## orthorhombic Y₅SbBi₄ in Immm, No. 71
DFT (PBEsol) results
frequency of the lowest Γ-point optical mode (negative values denote imaginary frequencies): 40.33 1/cm

## CoCu2Al4 in R-3m
EAM (force field) results
remark: doubtful: it relaxed to a cell whose proportions differ from the given one's by over 8%
frequency of the lowest Γ-point optical mode (negative values denote imaginary frequencies): 49.70 1/cm